Calculated properties

## In<sub>2</sub>PdSrGe (I4mm)
r2SCAN results
Sr-site V<sub>zz</sub>: 4.09 ×10²¹ V/m²
EFG asymmetry parameter η at the Sr site: 0.00
modulus of the strontium nuclear quadrupole coupling e²Qq/h: 30.1 MHz
frequency of the uppermost Sr NQR line: 5.02 MHz
Pd-site V<sub>zz</sub>: -4.96 ×10²¹ V/m²
EFG asymmetry parameter η at the Pd site: 0.00